DFT results

the gas-phase reaction ZrCl3(NEtMe) → ZrCl3 + NEtMe was studied in a collision-limit estimate on r2SCAN-D4//PBE0-D3(BJ) (remark: not checked against measurements), where its log10(k∞,max/s⁻¹) at 200 °C equals -20.4, its log10(k∞,max/s⁻¹) at 300 °C equals -13.5 and its log10(k∞,max/s⁻¹) at 400 °C equals -8.7.
Fe interstitial impurity inside a free-standing trigonal-prismatic (2H) WS2 monolayer was studied in dielectric-dependent range-separated hybrid r2SCAN (remark: a further charge may be stable), where its largest stable q (signed) equals 1 e and its lower end of the range of stable charges equals -1 e.
A Ti atom (bonded to 4 Cl, and to O and Ru of the surface) of intact adsorbed TiCl4 on (2×2)-O/Ru(0001) (0.25 ML, hcp hollow) (coverage 0.99 per nm²) was studied in PBEsol ΔSCF on r2SCAN+rVV10 geometries (remark: not checked against measurements; partly dissociated, with a bond stretched by over 18%; at best metastable, as a reacted form is lower; a bond of the surface opens; less sure for a transition metal in a compound), where its shift in Ti 2p3/2 core ionisation energy (binding energy plus adsorbate-free surface work function) relative to titanium attached to 4 Cl in TiCl4 gas equals -3.97 eV.
Within HSE06 hybrid DFT, substitutional Ta on the Hf site in monoclinic hafnium dioxide (charge 0, spin 1/2, about C1 symmetry, nucleus: Ta with 7 O at 2.01 to 2.22 Å, part of the defect and with the most spin) is found to have a Voronoi atomic spin population ρ of 0.691 electrons, a s-orbital spin population in the atom's PAW sphere of 0.080 electrons, a N_p↑ − N_p↓ in the atom's PAW sphere of 0.002 electrons, a N_d↑ − N_d↓ in the atom's PAW sphere of 0.686 electrons and a f-orbital spin population in the atom's PAW sphere of 0.001 electrons.
titanium-doped wurtzite Al0.67Sc0.33N (6.25% of the cation sites) with 2.08% compensating cation vacancies (stress-free, one quasi-random Al28Sc16Ti3N48 cell, uniform polarization reversal through the layered hexagonal structure) was studied in r2SCAN meta-GGA (remark: not checked against measurements), where its polarization switching barrier equals 50.3 meV per formula unit, its relative energy of the reversed state (initial state = 0, dopants not redistributed) equals 9.0 meV per formula unit and its spontaneous polarization P_s (half the switched charge along c) equals 92.6 μC/cm2.
Lu2Au in Pnma, no. 62 (r2SCAN structure, axes b < a < c) was studied in r2SCAN + spin-orbit coupling + Boltzmann transport with a constant mean free path (remark: the same calculation in r2SCAN missed its lab check; the mean Hall coefficient's sign depends on the scattering that is assumed), where its ordinary R_H at 295 K (H ∥ a, low-field limit, negative if electron-like) equals 6.53 ×10⁻¹⁰ m³/C, its ordinary R_H (B ∥ b, B → 0, 295 K) equals -29.8 ×10⁻¹⁰ m³/C, its 295 K low-field ordinary Hall coefficient (B along c, electrons negative, holes positive) equals 17.5 ×10⁻¹⁰ m³/C and its low-field ordinary Hall constant at 295 K, averaged over field directions (positive if hole-like) equals -1.92 ×10⁻¹⁰ m³/C.
w-AlN:Sc with Sc at 4.17% of cation sites (stress-free, one quasi-random Al46Sc2N48 cell, single domain) was studied in DFT (PBEsol), where its C11 equals 364 GPa, its C12 equals 137 GPa, its C13 equals 112 GPa, its C33 equals 329 GPa and its C44 equals 108 GPa.
Within RPBE//rev-vdW-DF2, SiI2 adsorbed on Si-terminated C49-TiSi2(021) (axes a < c < b) (remark: the same calculation in rev-vdW-DF2 missed its lab check; an adsorbate has partly split; some starts fell apart, so it may be short-lived) is found to have an adsorption energy ΔE_ads (exothermic negative) of -1.30 eV and a formation energy taking HI(g), SiH4(g) and H2(g) as reference states of -1.33 eV.
CH3CHCHN(CH3)CH3 adspecies on the Al termination of CuAl2(001) (theta phase) was studied in rev-vdW-DF2 (remark: this method missed its lab check on binding energies), where its adsorption free energy in the harmonic approximation at 200 °C and 10 Pa equals -0.07 eV, its adsorption free energy in the harmonic approximation at 300 °C and 10 Pa equals 0.24 eV and its adsorption free energy in the harmonic approximation at 400 °C and 10 Pa equals 0.55 eV.
Within transition-state theory on RPBE//r2SCAN+rVV10, the etch step (*Si)2(*SiCl)Si• + NF3(g) → (*Si)2(*SiCl)SiF + NF2(g) (the dangling bond taking F from NF3) on Cl-terminated Si(100)-(2×1) (one Cl per dimer atom) (1.18 nm² cell) (remark: r2SCAN+rVV10 missed its lab check on barriers; semilocal DFT tends to lower or remove radicals' barriers) is found to have a log10 of the elementary-step rate per free surface site in s⁻¹ from the gas at p = 1 Torr and T = 25 °C of -0.7, a log10 of the elementary-step rate per free surface site in s⁻¹ from the gas at p = 1 Torr and T = 250 °C of 0.8 and a log10 of the elementary-step rate per free surface site in s⁻¹ from the gas at p = 1 Torr and T = 600 °C of 1.9.
Within transition-state theory on ωB97M-V//r2SCAN+rVV10, the reaction Ru(chd)(CO)2* + H2 → RuH(CO)2(chd·H)* on amorphous SiO2 with 4.1 OH per nm², carrying the product of Ru(chd)(CO)3 → Ru(chd)(CO)2* + CO (1.45 nm² cell, gas at 10 Pa) (remark: not checked against measurements; one patch of a glass that a learned potential made; the precursor's own reaction is doubtful; the product can fall back, so it assumes a further step that takes 1 s; the slab has a lower form; with estimated vibrations) is found to have a log10 of the net rate per site in s⁻¹ at 150 °C, ignoring competing reactions of -18.4, a log10 of the net rate per site in s⁻¹ at 250 °C, ignoring competing reactions of -14.5, a log10 of the net rate per site in s⁻¹ at 350 °C, ignoring competing reactions of -11.8 and a log10 of the net rate per site in s⁻¹ at 450 °C, ignoring competing reactions of -10.8.
Within transition-state theory on rev-vdW-DF2//r2SCAN+rVV10, RuO4 adsorbed on bare (110) face of molybdenum (1.12 nm² cell) (remark: this method missed its lab check on desorption) is found to have an Arrhenius E_a for molecular desorption at 250 °C of 8.03 eV, a decadic logarithm of the molecular desorption rate constant in s⁻¹ at 150 °C of -78.1, a decadic logarithm of the molecular desorption rate constant in s⁻¹ at 250 °C of -59.8, a decadic logarithm of the molecular desorption rate constant in s⁻¹ at 350 °C of -47.4 and a decadic logarithm of the molecular desorption rate constant in s⁻¹ at 450 °C of -38.5.
interstitial O at the metastable form of the coincidence interface of IrAl(110) with O-terminated α-quartz SiO2(0001) (one solute atom per 1.27 nm², matched at 10:6 surface cells, rotated by 0°, SiO2 strained by 1.4% and -0.6%) was studied in r2SCAN meta-GGA (remark: not checked against measurements; an idealized interface, with no sites tried inside the SiO2; the partner has distorted; the clean interface may be only metastable; the host has moments that may be an artifact; the conductor would break within itself first; the fracture surfaces are metastable; the bare oxygen-rich face may have a lower form), where its E_seg,FS (interstitial site in bulk IrAl, solute on the IrAl fracture surface, negative if favourable) equals -5.91 eV.
A C atom (bonded to 2 H and 2 C; one of 2 alike) of intact adsorbed BuOH on adsorbate-free W (110) facet (coverage 0.88 per nm²) was studied in r2SCAN on r2SCAN+rVV10 geometries, where its initial-state Bader charge of C (no core hole) equals 0.03 e, its Bader charge on C in the core-hole state, including the charge of the hole equals -1.08 e, its adsorbate Bader electron gain in the core-hole state (overstates charge transfer) equals 0.35 and its CLS_max − CLS_min for C 1s over like atoms (initial state) equals 0.17 eV.
Within r2SCAN ΔSCF on r2SCAN+rVV10 geometries, a surface C atom (bonded to 4 Si; 1.5 Å below the surface's top heavy atom; one of 8 alike) of bare 4H-SiC(11-20) is found to have a C 1s binding energy (referenced to the vacuum level, calibrated to one measured line) of 287.97 eV, a carbon 1s core-electron binding energy shift (ΔCEBE) from the same level in the substrate of 0.16 eV, a C 1s initial-state shift vs. the substrate line of 0.14 eV and a core-hole screening contribution to the C 1s BE shift relative to the substrate signal of 0.02 eV.
The reaction AlH* + 2 F* → Al vacancy + AlHF2(g) at a top Al atom (originally bonded to 3 O and 3 F) on fluorinated α-Al2O3(0001), with 15.3 F per nm² (1.37 nm² cell) was studied in HSE06-D3(BJ)//r2SCAN+rVV10 (remark: not checked against measurements), where its desorption energy of the volatile etch product equals 4.12 eV.
Within RPBE on r2SCAN geometries, the (001) stacking fault in titanium digermanide (TiGe2) in Fddd, no. 70 (with a shift of 1/4[110], axes b < a < c) (remark: the same calculation in r2SCAN missed its lab check) is found to have a planar fault energy of 162 mJ/m².
the Be–Al pair (neutral atoms, isolated) (lowest electronic state found, spin-unrestricted) was studied in scalar-relativistic r2SCAN, where its net number of unpaired electrons at 0.6 Å equals 3, its net number of unpaired electrons at 0.7 Å equals 3, its net number of unpaired electrons at 0.8 Å equals 3, its net number of unpaired electrons at 0.9 Å equals 3, its net number of unpaired electrons at 1 Å equals 3 and its net number of unpaired electrons at 1.1 Å equals 3.
Substitutional P on the Ga site in beta-gallia (in its lowest form at each charge) was studied in HSE06 hybrid DFT (remark: not checked against measurements), where its charge-state +2 relaxation volume, Fermi level pinned to the valence band edge equals -2.0 Å^3, its relaxation volume ΔV_rel of the +2 charge state, Fermi energy at the conduction band edge equals 12.8 Å^3, its slope of defect formation energy vs. (001) biaxial tensile strain, charge state +2, Fermi level at VBM equals 21 meV/% and its dE^f/dε under [100] uniaxial tension, charge state +2, E_F = E_V equals -23 meV/%.
Within B2GP-PLYP-D3(BJ)//ωB97X-D3(BJ), gaseous MoCl3(PMe3)2 (name: trichlorobis(trimethylphosphine)molybdenum) is found to have a ΔE_el(quartet → doublet) of 0.26 eV.
Cr on a lattice site in niobium metal (Nb) in Im-3m, no. 229 was studied in r2SCAN + defect scattering theory (remark: it's magnetic in only some functionals), where its residual resistivity increase per at.% of defects, dilute limit equals 2.06 μΩ cm per at.%.
Within scalar-relativistic CCSD(T), the B–F pair (neutral atoms, isolated) (lowest electronic state found, spin-unrestricted) (remark: unlike r2SCAN's) is found to have a net number of unpaired electrons at 0.25 Å of 0.00 and a net number of unpaired electrons at 0.3 Å of 0.00.
the gas-phase dissociative electron attachment e⁻ + CH2NMe2 → MeN=CH2 + CH3⁻ (parent molecule: dimethylaminomethyl radical) was studied in PBE0-D3(BJ)//ωB97X-D3(BJ) (remark: not checked against measurements), where its thermochemical onset at 0 K equals 1.08 eV.
Within rev-vdW-DF2, monoclinic molybdenum dioxide in P21/c, no. 14 (remark: not checked against measurements) is found to have a ΔH_f of -2.09 eV per atom. Experimentally, MoO2 (P21/c) has a formation enthalpy of -588.9 kJ/mol (298 K).